Calculations on Ca3AsI3 (Pm-3m) with LDA (remark: doubtful: it includes the strain energy of another functional's geometry) yield an energy of formation of -1.72 eV/atom.

Calculations on ordered Sn0.5Ge1.5SiN4 (No. 6) with PBEsol (remark: doubtful) yield an energy of formation of -0.42 eV/atom.

Calculations on ordered In0.5Ga0.5Te (No. 186) with PBE+D3(BJ) yield an energy of formation of -0.27 eV/atom.

With PET-OMAD-S (machine-learned potential), we obtain for Al2ScB5As8 (No. 8) an energy of formation of 0.05 eV/atom.

Calculations on Pt5Ca (No. 191) with SevenNet-0 (machine-learned potential) yield an energy of formation of -0.51 eV/atom.

Calculations on ordered RbGe0.5Sn0.5I0.5Br2.5 (No. 47) with revPBE+D3(BJ) yield an energy of formation of -1.35 eV/atom.

Calculations on YVAl6 (Cmcm) (Amm2 order with 100% unlike pairs) with PET-OMAD-S (machine-learned potential) yield an energy of formation of -0.20 eV/atom.

Calculations on ordered Hf0.5Zr0.5NbO4 (No. 25) with PBE (remark: doubtful: it includes the strain energy of another functional's geometry) yield an energy of formation of -2.81 eV/atom.

With PBEsol, we obtain for ordered Ga0.5Al0.5As0.5Sb0.5 (No. 12) an energy of formation of 0.00 eV/atom.

With rVV10, we obtain for Ge2V2Te5 (No. 156) an energy of formation of -0.10 eV/atom.

With PBEsol, we obtain for AgInO (No. 123) an energy of formation of -0.26 eV/atom.

With LDA, we obtain for Ta3CN2 (No. 44) (remark: doubtful: it includes the strain energy of another functional's geometry) an energy of formation of -1.30 eV/atom.

Calculations on Pb2KTlI6 (No. 123) with MACE-MPA-0 (machine-learned potential) yield an energy of formation of -0.87 eV/atom.

Calculations on In2NSb (No. 156) with LDA yield an energy of formation of 0.21 eV/atom.

With PET-OMat-S (machine-learned potential), we obtain for Na2Br3 (No. 167) (remark: doubtful: it relaxed to a cell whose proportions differ from the given one's by over 8%) an energy of formation of -1.19 eV/atom.

With MACE-MPA-0 (machine-learned potential), we obtain for SnPbRb2IBr5 (No. 47) an energy of formation of -1.30 eV/atom.